| formula | symmetry | theory | result | expt. |
|---|---|---|---|---|
| thenardite (Na2SO4) | Fddd | DFT (r2SCAN) | shear modulus 25.0 GPa; Young's modulus 63.9 GPa; Poisson ratio 0.28; density 2.70 g/cm³; hydrostatic bulk modulus 47.3 GPa; universal anisotropy index 0.63 | shear modulus 22.3 GPa (thenardite, single crystal, 298 K, isotropic average), density 2.698 g/cm³ (thenardite), bulk modulus 43.4 GPa (thenardite, single crystal, 298 K, adiabatic) |
| Ti2FeNiSb2 | R3m | r2SCAN shifted to the HSE06 gap | theoretical onset above band gap 0.19 eV; onset of direct absorption at 10 per μm 1.88 eV; direct absorption at 589 nm 37 per μm; efficiency of an ideal solar cell 0.5 μm thick by direct absorption 25.0 % | - |
| PtS2O8 | C2/m | r2SCAN+rVV10 shifted to the HSE06 gap | onset of direct absorption at 1 per μm 3.93 eV; theoretical onset above band gap 0.30 eV; onset of direct absorption at 10 per μm 4.09 eV; direct absorption at 589 nm 0.00 per μm; efficiency of an ideal solar cell 0.5 μm thick by direct absorption 0.1 % | - |
| Na2NpMoO6 | P21/c | DFT (r2SCAN) | mean electron effective mass 1.00 electron masses | - |
| InNaK2F6 | Fm-3m | r2SCAN shifted to the HSE06 gap | refractive index at long wavelengths 1.41; electronic permittivity 1.99; refractive index at 589 nm 1.42; Abbe number 93; onset of direct absorption at 1 per μm 8.08 eV; theoretical onset above band gap 0.35 eV | - |
| C16H16O5S | P-1 | r2SCAN+rVV10 | energy above hull 226 meV/atom; cohesive energy 4.93 eV/atom; density 1.50 g/cm³ | - |
| Ir3Te4Se2 | C2/m | DFT (r2SCAN) | mean Bader charge (Ir) -0.20 e; mean Bader charge (Te) 0.30 e; mean Bader charge (Se) -0.30 e | - |
| Rh2NbTi | P4/mmm | DFT (r2SCAN) | mean Bader charge (Ti) 1.48 e; mean Bader charge (Nb) 1.01 e; mean Bader charge (Rh) -1.25 e | - |
| AlNiGe | F-43m | DFT (r2SCAN) | shear modulus 59.2 GPa; Young's modulus 155 GPa; Poisson ratio 0.31; density 6.02 g/cm³; hydrostatic bulk modulus 137 GPa; universal anisotropy index 0.17 | - |
| Cu3PtCa3 | C2/m | DFT (r2SCAN) | electrons per atom (filled shells, Pt 5d) 9.5; band centre from the Fermi level (filled shells, Pt 5d) -3.06 eV; electrons per atom (filled shells, Cu 3d) 9.8; band centre from the Fermi level (filled shells, Cu 3d) -2.90 eV | - |
| WTcIr2 | Cmcm | DFT (r2SCAN) | formation energy -0.38 eV per atom | - |
| W2NiMgO8 | P1 | r2SCAN+U | bulk modulus 129 GPa | - |